compound; space group; system; theory; remark; result
rhombohedral Sb; R-3m; (10-11) surface, 7.2 Å film; PBE+D3(BJ); -; density of states within about 0.2 eV of the Fermi energy 0.110 states/eV per atom
NbMo(010) surface; Cmmm, No. 65; 4.5-Å-thick slab; DFT-PBEsol; -; density of states within about 0.2 eV of the Fermi energy 1.290 states/eV per atom
Mo2Co2Ni(110) surface; I4/mmm, No. 139; 3.7-Å-thick slab; DFT (LDA); -; "density of states within about 0.2 eV of the Fermi energy 1.406 states/eV per atom; spin polarization around the Fermi energy -46.17 %; largest local spin magnetic moment μ_spin 1.301 Bohr magnetons"
ScTaGa2As2(110) surface; F222, No. 22; 4.4-Å-thick slab; revPBE; -; density of states within about 0.2 eV of the Fermi energy 0.424 states/eV per atom
Pt; Fm-3m; -; DFT-PBE; -; "density of states within about 0.2 eV of the Fermi energy 1.891 states/eV per atom; average Fermi velocity 4.007 10⁵ m/s"
MnP-type nickel monosilicide(100) surface; -; 10.4-Å-thick slab; DFT-PBEsol; -; density of states within about 0.2 eV of the Fermi energy 0.403 states/eV per atom
cobalt metal(111) surface; Fm-3m, No. 225; 16.2-Å-thick slab; PW91; -; "density of states within about 0.2 eV of the Fermi energy 1.053 states/eV per atom; spin polarization around the Fermi energy -70.80 %; largest local spin magnetic moment μ_spin 1.779 Bohr magnetons"
CoCuSn(11-20) surface; P63/mmc, No. 194; 6.4-Å-thick slab; DFT-PBE; -; density of states within about 0.2 eV of the Fermi energy 1.123 states/eV per atom
HfTa4C5; C2/m; (100) surface, 18.3 Å film; DFT-PBEsol; -; density of states within about 0.2 eV of the Fermi energy 0.326 states/eV per atom
Ti2CN(11-20) surface; R-3m, No. 166; 4.5-Å-thick slab; DFT (r2SCAN); doubtful: the k-mesh, or the interpolation on it, may be too coarse; density of states within about 0.2 eV of the Fermi energy 0.395 states/eV per atom
Ca2AgSi; -; film with its surfaces parallel to the (010) planes, slab thickness of about 8 Å, indexed in the ordered cell, Ag atoms nearest the surface replaced with Hg; DFT (LDA); -; density of states within about 0.2 eV of the Fermi energy 0.625 states/eV per atom
NbSiAs(100) surface; P4/nmm, No. 129; 7.0-Å-thick slab; DFT (r2SCAN); -; density of states within about 0.2 eV of the Fermi energy 0.524 states/eV per atom
AuCu2Sn3(110) surface; C2/m, No. 12; 12.4-Å-thick slab; DFT-PBEsol; -; density of states within about 0.2 eV of the Fermi energy 0.427 states/eV per atom
rock-salt TaC; Fm-3m; (110) surface, 15.7 Å film; DFT (LDA); -; density of states within about 0.2 eV of the Fermi energy 0.336 states/eV per atom
L12 Pd3Fe(111) surface; -; 4.4-Å-thick slab; DFT-PBE; doubtful; "density of states within about 0.2 eV of the Fermi energy 0.946 states/eV per atom; spin polarization around the Fermi energy -62.60 %"
V3GeN(110) surface; Cmcm, No. 63; 11.5-Å-thick slab; DFT (r2SCAN); -; density of states within about 0.2 eV of the Fermi energy 0.741 states/eV per atom